Simulation summary

- gas-phase reaction SeMeBr → SeMe + Br: PBE0-D3(BJ) bond dissociation energy at 298 K (as an enthalpy) 218.3 kJ mol⁻¹, ΔS of reaction at T = 298 K and p = 1 bar 115 J/(mol K)
- gaseous OsOF4, name: tetrafluorooxoosmium: ωB97M-V//ωB97X-D3(BJ) Os 5d AO contribution to the excess-electron MO (optimized anion) 55 %, O 2p AO contribution to the excess-electron MO (optimized anion) 28 %, F 2p AO contribution to the excess-electron MO (optimized anion) 14 %, r_rms of the extra electron's orbital in the relaxed anion 1.4 angstrom